Calculations on SrIrSi (space group #129) with MACE-MPA-0 (machine-learned potential) (remark: doubtful: it relaxed to a cell whose proportions differ from the given one's by over 8%) yield a ΔEf of -0.73 eV per atom.
With r2SCAN, we obtain for ordered Al₁.₅In₀.₅SiO₅ (space group #34) a ΔEf of -2.93 eV per atom.
With SevenNet-0+D3(BJ) (machine-learned potential), we obtain for CdHOBr (space group #186) ((0001) in-plane biaxial strain of +1.5%) an atomic volume of 16.6 Å³/atom.
With PBEsol, we obtain for BeMg3TeS3 (space group Cm) a G_VRH of 20.39 GPa, an E_Hill of 54.45 GPa, an ω_max(Γ) of the simulation cell of 475.7 1/cm, a ΔE_mix vs. Cm BeMg₃Te₄ and Cm BeMg₃S₄ of 70.85 meV atom⁻¹, a Poisson's ratio (Hill) of 0.335 and a longitudinal sound velocity vl (polycrystalline) of 5.401 km s⁻¹.
Calculations on SrAs₂S₄ (space group #1) with r2SCAN yield a calculated band-gap energy of 1.65 eV.
Calculations on MgYZn₄ (space group #191) with AM05 yield an atomic volume of 17.8 Å³/atom.
With optPBE-vdW, we obtain for ordered YTe₁.₂₅Se₀.₇₅ (space group #42) (remark: doubtful: the cell and its end members may not have kept one structure) a ΔE_mix vs. P4/nmm YTe₂ and P4/nmm YSe₂ of 31.78 meV atom⁻¹.
Calculations on ordered Sn₀.₂₅Ge₀.₇₅Se₀.₅S₀.₂₅Te₀.₂₅ (space group #6) with LDA (remark: doubtful: it includes the strain energy of another functional's geometry) yield a ΔE_mix vs. Pm SnGe₃Se₃Te and Pm SnGe₃S₃Te of 3.678 meV atom⁻¹.